When Cd_In in CuInTe2 (I-42d, #122) (substitution level 1/8) is calculated with HSE06 (remark: doubtful: it includes the strain energy of another functional's geometry), the substitution energy is 0.6 eV.

We ran MACE-MPA-0 (machine-learned potential) on Sb_Ge (site 4 of 6) in Ge3Si (P2_1/m, #11) (substitution level 1/24) and found that its substitution energy is 0.4 eV.

When Al_Ga (site 1 of 3) in Y2Cu3InGa4 (C222, #21) (substitution level 1/12) is calculated with r2SCAN, the substitution energy is 0.0 eV.

We ran PET-OMat-S (machine-learned potential) on Y_Sc (site 2 of 2) in MgSc4Ag5 (P4/mmm, #123) (substitution level 1/16) and found that its substitution energy is 0.0 eV.